Calculated properties

Task: estimate the optB88-vdW//rev-vdW-DF2 result for the surface reaction BC(ads) → B(ads) + C(ads) on Ru(0001) (remark: the same calculation in rev-vdW-DF2 missed its lab check).
Answer: transition-state energy relative to the adsorbed reactant 0.92 eV

Task: estimate the RPBE + Boltzmann transport with electron-phonon scattering result for Hf2Zn (I4/mmm) (remark: the same calculation in r2SCAN missed its lab check on Hall coefficients for a constant mean free path).
Answer: weak-field ordinary Hall coefficient at 295 K with the magnetic field along the a axis -3.17 ×10⁻¹⁰ m³/C, ordinary weak-field Hall coefficient at 295 K with the field along the c axis (negative for electron-like carriers) -2.60 ×10⁻¹⁰ m³/C, ordinary ⟨RH⟩ (295 K, B → 0, orientation average) -2.98 ×10⁻¹⁰ m³/C and phonon-limited Hall mobility at 295 K from direction-averaged transport coefficients 9.0 cm²/Vs

Q: What does PBEsol ΔSCF on r2SCAN+rVV10 geometries give for a Cl atom (in ClMoO2; bonded to Mo; accepting an H bond from O) of the adsorbed product of the step O-H* + MoO2Cl2 → O-MoO2Cl* + HCl on HfO2(001) (monoclinic, hydroxylated, bridging OH at 7.6 nm⁻²) (adsorbate coverage of 0.95 per nm²) (remark: not checked against measurements; the product may have lower forms)?
A: The Cl 2p3/2 core-electron binding energy shift (ΔCEBE) relative to Cl bound to Mo in an isolated MoO2Cl2 molecule is -2.88 eV.

Q: What does ωB97M-V/SMD//B3LYP-D4 give for the reaction HCl + Y(OH)2(OYF2(H2O))(H2O) → YF2Cl(H2O) + Y(OH)3(H2O) in water (in pure water, 1 M undissociated molecules, continuum solvation only) (remark: checked against only a few measurements)?
A: The reaction Gibbs energy ΔrG at 25 °C is -36.9 kJ mol⁻¹ and the Eel(products) − Eel(reactants) is -23.7 kJ mol⁻¹.

Q: What does transition-state theory on r2SCAN+rVV10 give for the reaction O-H* + HfCp(NMe2)3 → O-Hf(C5H5)(NMe2)2* + HNMe2 (HfCp(NMe2)3 = (cyclopentadienyl)tris(dimethylamido)hafnium) at a full inhibitor layer of trimethoxy(propyl)silane (bound by Si(nPr)(OMe)3 + H* → SiC5H13O2* + CH4O; 2.8 per nm²), less one molecule per cell, on amorphous SiO2 surface bearing 4.1 OH groups per nm² (at a gas pressure of 10 Pa, in a 1.45 nm² simulation cell) (remark: not checked against measurements; from a constrained structure, not a true saddle; one patch of a glass that a learned potential made; the slab has a lower form; the top may be a constrained point on the way into the layer; with estimated vibrations)?
A: The Arrhenius Ea of the reaction from the adsorbed state at 250 °C is 1.08 eV, the log10 of the first-order pre-exponential factor for reaction of the adsorbed species in s⁻¹ at 250 °C is 10.2, the log10[k(250 °C)/s⁻¹] for the adsorbed precursor state reacting is -0.2 and the log10 of the reactive sticking probability at 250 °C is -11.5.

Task: estimate the PBEsol on r2SCAN+rVV10 geometries result for ferroelectric orthorhombic (Pca2_1) HfO2(111) sandwiched between short-circuited N-terminated VN(111) electrodes (6 cation layers thick, VN (NaCl structure) strained to the film's in-plane lattice, single-domain state, abrupt interfaces, polarization zero at cubic fluorite) (remark: the same calculation in r2SCAN+rVV10 missed its lab check; the electrode is strained by up to 7.3%; an electrode reconstructed; sensitive to the k-mesh; sensitive to spin; includes any change in the interface's bonding).
Answer: electron barrier with polarization pointing away from the electrode minus that with it pointing toward the electrode -0.12 eV

Task: estimate the HSE06 result for Ga-site Na in zinc-blende gallium(III) phosphide.
Answer: luminescence band width at 300 K for capture of an electron by the defect with charge -1 0.26 eV

Q: What does r2SCAN+rVV10 give for a surface N atom (bonded to 2 H and Si, and to Hf of the adsorbate; 0.2 Å above the adsorbate-free surface's top heavy atom) beside the adsorbed product of the step N-H* + Hf(NEtMe)4 → N-Hf(NEtMe)3* + HNEtMe on β-Si3N4(0001) with 6.0 NH2 and 6.0 NH per nm² (coverage 0.67 per nm²) (remark: the product may have lower forms)?
A: The d_min(N–H) is 1.01 angstrom, the length of the longest nitrogen–hydrogen bond is 1.02 angstrom, the internuclear distance of the nitrogen-silicon bond is 1.76 angstrom and the surface–adsorbate N–Hf bond length is 2.64 angstrom.

Task: estimate the r2SCAN on HSE06 geometries result for a Zn antisite on the In site in monoclinic IGZO (P2/m) (Ga and Zn ordered in rows, charge +1, spin 1, on the In site with 6 O at a mean 2.19 Å, about Cs symmetry, nucleus: O with 2 Zn at 2.04 to 2.05 Å and 2 In at 2.16 to 2.22 Å, 2.61 Å from the atom with the most spin, mean of 2 alike).
Answer: ¹⁷O quadrupole coupling constant -3.45 MHz and integrated spin magnetization in the atom's Voronoi volume 0.230 electrons

Q: What does r2SCAN+rVV10//rev-vdW-DF2 give for Br atom adsorbed on the Mo(110) surface (remark: the same calculation in rev-vdW-DF2 missed its lab check)?
A: The binding energy to the surface (negative if bound) is -4.24 eV and the formation energy referenced to gas-phase HBr and H2 is -2.55 eV.

Q: What does B2GP-PLYP-D3(BJ)//ωB97X-D3(BJ) give for electron-impact ion-pair formation from gas-phase ReO2H giving ReO2⁺ and H⁻ (remark: not checked against measurements; a ground state's spin is unsure)?
A: The thermochemical onset at 0 K is 11.71 eV.

Task: estimate the HSE06 result for a-HfO2/a-Al2O3 interface with a nearby oxygen vacancy (z = 0.5 Å into a-Al2O3 (z = 0 at interface 2), bonding neighbors: 2 Al, 1 Hf) (remark: one site in one model; a metastable level; a nearby site is lower; a lower state of another sort isn't counted; not converged with the cell's size; a lower structure may be missing; this method missed its lab check).
Answer: +2/+1 trap level above the valence band edge of amorphous HfO2 3.04 eV, Ec − E(+2/+1), amorphous HfO2 2.52 eV, +2/+1 trap level above the valence band edge of amorphous Al2O3 2.81 eV and Ec − E(+2/+1), amorphous Al2O3 2.63 eV

Task: estimate the r2SCAN result for an O atom (bonded to 1 In and 2 Ga; 2.56 Å from the defect) at an O vacancy holding one H (charge -1; as H on metal; the missing O was bonded to 3 In; nearest metals In at 1.7 Å, In at 2.1 Å, In at 2.3 Å, Ga at 3.0 Å and Zn at 3.1 Å) in amorphous indium gallium zinc oxide with an atomic ratio of In:Ga:Zn = 4:2:3 (remark: not checked against measurements; a learned potential made the glass; it may ionize in a larger cell; metals trap two of the electrons, and in HSE06 such forms are almost never as stable as charge +1; without the cell's charged background, about 0.2 eV higher per unit of positive charge; with the core hole its sign may differ).
Answer: O 1s binding energy shift in the initial-state approximation, relative to the O mean in the pristine film 0.04 eV and initial-state O 1s core-level binding energy shift relative to the same atom in the defect-free structure 0.14 eV

Q: What does ωB97M-V/SMD//B3LYP-D4 give for the third intermediate in the aqueous cleavage of the Ge-O bond of Ge(OH)F2-OGe(OH)3 (a cluster model of GeO2) by acid hydrolysis with H3O⁺ (3 further explicit waters, etchant at 1 mol/L, associative path; at this point: adduct)?
A: The WBI(Ge–O_leaving) is 0.45, the net atomic charge of the germanium centre from intrinsic atomic orbitals is 1.81 e and the q_IAO(leaving O) is -0.80 e.

Task: estimate the PBEsol result for wurtzite-type GaN with zinc substituted on 8.33% and niobium on 4.17% of the cation sites (no applied stress, one SQS realization with cell contents Ga42Zn4Nb2N48, uniformly poled (one domain)) (remark: not checked against measurements).
Answer: piezoelectric tensor component e33 0.83 C m⁻², piezoelectric tensor component e31 -0.41 C m⁻², piezoelectric tensor component e15 -0.27 C m⁻² and e31,f piezoelectric coefficient of a substrate-clamped film -0.65 C m⁻²

Q: What does HSE06 give for the complex formed by a missing Al atom and an interstitial H atom in wurtzite aluminum nitride (charge 0, spin 1, about Cs symmetry, nucleus: Al with 4 N at 1.87 to 1.89 Å, 1.87 Å from the atom with the most spin, mean of 2 alike, the higher in isotropic coupling's size of 2 such) (remark: the isotropic part lacks core polarization)?
A: The smallest-magnitude principal component of A(²⁷Al) is -12.7 MHz, the intermediate-magnitude principal value of the ²⁷Al hyperfine tensor is -14.4 MHz and the aluminum-27 A-tensor principal value with the largest magnitude is -14.6 MHz.

Task: estimate the harmonic transition-state theory on r2SCAN+rVV10//rev-vdW-DF2 result for the dissociation of SiCl3N(C(CH3)(NCH3))(CH3)* into Me-amd* and SiCl3* on the Si-terminated (011) surface of MnP-type RhSi (axes b < a < c) (Me-amd: N,N'-dimethylacetamidinate) (remark: the same calculation in rev-vdW-DF2 missed its lab check on barriers; a lower, chelated state may have been missed; a lower path, on which other bonds change too, may exist; only an estimate, as no saddle converged).
Answer: decadic logarithm of the forward rate coefficient in s⁻¹ at 200 °C -2.1, decadic logarithm of the forward rate coefficient in s⁻¹ at 300 °C 0.8 and decadic logarithm of the forward rate coefficient in s⁻¹ at 400 °C 2.8

Task: estimate the r2SCAN+rVV10 result for the polar Pca2₁ phase of ZrO2 with 6.25 cat.% Ti (biaxially strained (+3%) (111) film, single Zr30Ti2O64 SQS, coherent polarization reversal by exchange of the polar and nonpolar spacer layers) (remark: this method missed its lab check; the polar phase is strongly distorted; another path to the same state is lower; real films switch at far lower fields).
Answer: intrinsic coercive field for forward switching, from the steepest slope of the energy path 9.9 MV/cm and Ec,int from the path's maximum slope, backward direction 9.7 MV/cm

Task: estimate the RPBE//rev-vdW-DF2 result for Al(CH3)-covered W(110) (supercell area of 1.14 nm²) (remark: not checked against measurements).
Answer: average formation energy per adsorbate at a coverage of 0.9 nm⁻², relative to bulk Al and gas-phase CH4 and H2 -0.53 eV, average formation energy per adsorbate at a coverage of 5.3 nm⁻², relative to bulk Al and gas-phase CH4 and H2 -0.61 eV, average formation energy per adsorbate at a coverage of 7.0 nm⁻², relative to bulk Al and gas-phase CH4 and H2 -0.55 eV, average formation energy per adsorbate at a coverage of 8.8 nm⁻², relative to bulk Al and gas-phase CH4 and H2 -0.41 eV and average formation energy per adsorbate at a coverage of 10.5 nm⁻², relative to bulk Al and gas-phase CH4 and H2 -0.13 eV

Task: estimate the r2SCAN result for a Ga atom (neighbours O at 1.84, 1.86, 1.97 and 2.06 Å; H at 1.66 Å; nearest metal In at 3.20 Å; 1.66 Å from the defect) at an O vacancy holding one H (charge -1; as H on metal; the missing O was bonded to 1 In, 2 Ga and 1 Zn; nearest metals Ga at 1.8 Å, In at 2.0 Å, In at 2.2 Å, Zn at 2.5 Å and In at 3.2 Å) in amorphous indium gallium zinc oxide with an atomic ratio of In:Ga:Zn = 1:2:1 (remark: not checked against measurements; a learned potential made the glass; the structure isn't a minimum in HSE06; metals trap two of the electrons, and in HSE06 such forms are almost never as stable as charge +1; without the cell's charged background, about 0.2 eV higher per unit of positive charge; with the core hole its sign may differ).
Answer: Ga 1s binding energy shift in the initial-state approximation, relative to the Ga mean in the pristine film -0.12 eV and initial-state Ga 1s core-level binding energy shift relative to the same atom in the defect-free structure -0.24 eV

Q: What does PW6B95-D3(BJ)//ωB97X-D3(BJ) give for the gas-phase ligand exchange VOCl3 + BH3 → VH(O)Cl2 + BH2Cl (remark: not checked against measurements)?
A: The enthalpy of reaction at 298 K is 32.2 kJ mol⁻¹.

Task: estimate the r2SCAN on r2SCAN+rVV10 geometries result for a Ga atom (in C4H10Ga; bonded to 2 C, and to Si of the surface) of reacted GaEt3 (split into C4H10Ga (on Si) and C2H5 (on Si)) on clean Si(100)-p(2×2) with buckled dimers (adsorbate coverage of 0.85 per nm²) (remark: other products may be lower).
Answer: initial-state Bader charge of Ga (no core hole) 0.94 e, Q_Bader of Ga (final state, incl. core-hole charge) 0.88 e and adsorbate's uptake of Bader electrons in response to core ionisation (overstates the charge transfer) 0.67

Task: estimate the B2GP-PLYP-D3(BJ)//ωB97X-D3(BJ) result for dissociative electron capture by gaseous (CF3)2CO to give CF3C(O)CF2 + F⁻ (parent molecule: hexafluoroacetone) (remark: not checked against measurements).
Answer: thermochemical onset at 0 K 1.36 eV

Task: estimate the optB88-vdW//rev-vdW-DF2 result for SiCl3CH3 adsorbed on the Si-terminated (112) surface of tetragonal WSi2 (remark: the same calculation in rev-vdW-DF2 missed its lab check).
Answer: binding energy to the surface (negative if bound) -0.54 eV and formation energy (gas-phase reference states: CH4, SiH4, HCl, H2) -3.00 eV

Q: What does LAK on r2SCAN geometries give for an In atom (bonded to 6 O at 2.11 to 2.32 Å) in amorphous In-Ga-Zn oxide (In:Ga:Zn = 10:1:1) (defect-free, quenched sample 1) (remark: such values missed their lab check, which had only other elements; a learned potential made the glass)?
A: The indium-115 quadrupolar coupling C_Q is 176 MHz.

Q: What does PBEsol on HSE06 geometries give for a Zr self-interstitial in baddeleyite (zirconium dioxide) (charge -1, spin 1/2, about C1 symmetry, nucleus: O with 4 Zr at 2.14 to 2.26 Å, 2.15 Å from the atom with the most spin)?
A: The a_iso(¹⁷O) is -3.22 MHz, the ¹⁷O dipolar hyperfine coupling T (A∥ = a_iso + 2T) is -1.89 MHz and the integrated spin magnetization in the atom's Voronoi volume is 0.015 electrons.

Task: estimate the ωB97M-V/C-PCM//B3LYP-D4 result for the aqueous cleavage of the Si-O bond of Si(OSiH3)F2-OSiH3 (a cluster model of SiO2) by H2F3⁻ (3 further explicit waters, etchant at 1 mol/L, associative path) (remark: this method missed its lab check).
Answer: relative Gibbs energy of TS4 (Si-O bond breaking, 25 °C, separated reactants set to zero) 18.4 kJ mol⁻¹ and product-complex free energy at 25 °C, referenced to the free reactants 1.9 kJ mol⁻¹

Q: What does r2SCAN+rVV10 give for the reaction MoF6 → MoF6* (between the inhibitors) at a full inhibitor layer of ethanol (bound by EtOH → C2H5O* + ½ H2; 6.7 per nm²) on TiN(100) (clean surface) (surface cell area 1.78 nm²) (remark: not checked against measurements)?
A: The energy change of reaction from isolated reactants to adsorbed products is -2.52 eV.

Task: estimate the r2SCAN result for In-doped Si3Ge (P-4m2, 1.04% of Si sites substituted, 3.8×10²⁰ cm⁻³) (ordered alloy, periodic array of neutral dopants, site beside 2 Si and 2 Ge, at the undoped r2SCAN lattice, site symmetry mm2, no spin-orbit coupling) (remark: the same calculation in HSE06 missed its lab check; another form is close in energy, and other methods may prefer it).
Answer: theoretical bandgap shift of the undoped host with the same number of holes and a uniform compensating background 0.008 eV, m*h,opt of the undoped host at matched carrier density with jellium compensation 0.324 m_e and bare plasma energy of the undoped host with the same number of holes in jellium 1.27 eV

Q: What does rev-vdW-DF2 give for the reaction MoO(OH)Br2* + H* → MoOBr2* + H2O* on Mo/N-terminated β-Mo2N(001) (remark: the saddle is only one stage's, and another may be higher; DFT didn't follow the whole path)?
A: The d(Mo–O) at the transition state for the bond being cleaved is 2.20 angstrom, the oxygen-hydrogen distance in the activated complex (bond being formed) is 1.21 angstrom, the ν_imag of the transition state (magnitude, slab frozen) is 1209 cm-1, the Bader charge on the adsorbate in the transition state (net) is -1.09 e and the ΔZPE‡ (forward) is -0.03 eV.

Task: estimate the RPBE//rev-vdW-DF2 result for CH3CH2CH3* dissociation to CH3CH2CH2* + H* on the HfN(100) surface exposing both Hf and N (remark: the program warned about an electronic state; the reactant is unbound in this method, so this means little).
Answer: transition-state energy relative to the adsorbed reactant 1.44 eV

Q: What does ωB97X-D3(BJ) give for the reactant complex of the gas-phase ligand exchange MoOCl3 + SiH3N(CH3)2 → MoO(N(CH3)2)Cl2 + SiH3Cl (2S+1 = 2)?
A: The entropy with respect to the infinitely separated reactants (298 K, 1 bar) is -212.5 J/(mol K), the total Hirshfeld charge of the reactant 1 fragment is -0.19 e and the summed atomic spin populations Σρ_spin of the reactant 1 fragment is 0.98.